Simulation summary

Compound, Space group, Functional, Result
FeNi₂O₆Sb, R3, r2SCAN+U shifted to the HSE06 gap, ordinary index no at 589 nm (E ⊥ c) 2.21; c-axis refractive index at 589 nm 2.18
CaO₃Tc, Pnma, r2SCAN shifted to the HSE06 gap, refractive index for 589 nm light polarised parallel to the a-axis 2.74; refractive index at 589 nm for light polarized along b 2.67; c-axis refractive index at 589 nm 2.69
GdH₂NO₅, P2₁, r2SCAN+rVV10 shifted to the HSE06 gap, refractive index along a* (λ = 589 nm) 1.72; refractive index at 589 nm for light polarized along b 1.79; c-axis refractive index at 589 nm 1.87
Ag₂BaS₄Zr, I222, r2SCAN+rVV10 shifted to the HSE06 gap, refractive index for 589 nm light polarised parallel to the a-axis 2.77; refractive index at 589 nm for light polarized along b 2.92; c-axis refractive index at 589 nm 2.83
Ac2NiRhO6, P21/c, r2SCAN+U shifted to the HSE06 gap, principal refractive index at 589 nm (axis inclined 17° to c) 1.88; refractive index at 589 nm for light polarized along b 2.15; refractive index at 589 nm for light polarized at 53° to a 3.60
LaO₄RbTi, P4/nmm, r2SCAN shifted to the HSE06 gap, ordinary index no at 589 nm (E ⊥ c) 2.03; c-axis refractive index at 589 nm 2.09
vanadium(III) oxide, P1, r2SCAN+U shifted to the HSE06 gap, principal refractive index at 589 nm (axis inclined 48° to c) 2.44; refractive index at 589 nm for light polarized at 37° to a 2.47; index of refraction at 589 nm along a principal axis tilted 10° from b 2.70
Na2PmErTe4, P2/m, r2SCAN+rVV10 shifted to the HSE06 gap, refractive index along c* at a wavelength of 589 nm 2.77; refractive index at 589 nm for light polarized along b 3.11; refractive index for 589 nm light polarised parallel to the a-axis 3.11
Ge7Si9, P1, r2SCAN shifted to the HSE06 gap, "refractive index (589 nm, nearly ⊥ bc plane) 4.09; principal refractive index at 589 nm (axis inclined 26° to c) 4.10; index of refraction at 589 nm along a principal axis tilted 27° from b 4.11"
AgFe₂Mo₃O₁₂, P1̄, r2SCAN+U shifted to the HSE06 gap, principal refractive index at 589 nm (axis inclined 19° to c) 2.11; index of refraction at 589 nm along a principal axis tilted 24° from b 2.24; refractive index at 589 nm for light polarized at 36° to a 2.28
terbium iron borate, P3₁21, r2SCAN+U shifted to the HSE06 gap, ordinary index no at 589 nm (E ⊥ c) 2.01; c-axis refractive index at 589 nm 1.92
Bi₂CsRbSr₂, P4mm, r2SCAN shifted to the HSE06 gap + spin-orbit coupling, ordinary index no at 589 nm (E ⊥ c) 3.33; c-axis refractive index at 589 nm 3.20
ClPo, C2/m, r2SCAN+rVV10 shifted to the HSE06 gap, principal refractive index at 589 nm (axis inclined 19° to c) 3.72; refractive index at 589 nm for light polarized at 16° to a 4.26; refractive index at 589 nm for light polarized along b 4.76
B₃O₈Rb₂Sb, P2₁/c, r2SCAN shifted to the HSE06 gap, c-axis refractive index at 589 nm 1.63; refractive index at 589 nm for light polarized along b 1.65; refractive index along a* (λ = 589 nm) 1.68
CsNd2CuS4, Cmcm, r2SCAN+rVV10 shifted to the HSE06 gap, refractive index for 589 nm light polarised parallel to the a-axis 2.58; refractive index at 589 nm for light polarized along b 2.45; c-axis refractive index at 589 nm 2.66
Cs₂NbTe₃, Cmcm, r2SCAN+rVV10 shifted to the HSE06 gap, refractive index for 589 nm light polarised parallel to the a-axis 2.53; refractive index at 589 nm for light polarized along b 2.64; c-axis refractive index at 589 nm 2.89